optB88-vdW on rev-vdW-DF2 geometries predicts that an ordered monolayer of the thiol C4H10S (R-SH → RS* + ½ H2, R = butyl) on clean Mo(110) (remark: this kind of calculation missed its lab check) has a packing density with the lowest energy per molecule (out of 3.58, 4.09 and 4.77) of 3.58 molecules/nm².
optB88-vdW on rev-vdW-DF2 geometries gives an ordered monolayer of the phosphonic acid C12H27O3P (R-PO(OH)2 → RPO3* + H2, R = dodecyl) on clean Cu(100) (remark: this kind of calculation missed its lab check) a packing density with the lowest energy per molecule (out of 3.94, 4.51 and 5.26) of 3.94 molecules/nm².
rev-vdW-DF2 gives an ordered monolayer of the thiol C11H24OS (R-SH → RS* + H*, R = 11-hydroxyundecyl, H* on a surface anion) on bare Cu2O(111) (remark: this kind of calculation missed its lab check; a non-stoichiometric surface may be more stable; at one density or more, the molecules pull a cation off the surface, and may etch it; at one density or more, includes a rearrangement of the surface) a packing density with the lowest energy per molecule (out of 3.23 and 4.84) of 4.84 molecules/nm².
BEEF-vdW on rev-vdW-DF2 geometries predicts that an ordered monolayer of the amine C4H11N (R-NH2 → RNH2*, R = butyl) on bare (-111)-oriented monoclinic HfO2 surface (remark: this kind of calculation missed its lab check) has a packing density with the lowest energy per molecule (out of 2.29 and 4.58) of 2.29 molecules/nm².